Simulation summary

[DFT (PBEsol)] Na2PbO2 [P212121], (010) surface, 6.8 Å film: computed lowest direct band-gap energy E_dir = 1.547 eV
[r2SCAN+D3(BJ)] monoclinic ordered Sb2Se1.5Te1.5 [#8]: average volume per atom = 30.0 Å³ per atom